{"formula": "HfCl4 adsorption on Si(100)-2×1 with a single F on each atom of every dimer", "case": "coverage 0.85 per nm², reacted: split into HfFCl3 (with F from the surface, on F) and Cl (on Si), 1 Hf-Cl bond opened", "xc": "RPBE-D3//r²SCAN+rVV10", "remark": "not checked against measurements; other products may be lower", "reactive adsorption energy from the gas (negative if exothermic) [eV]": -0.50}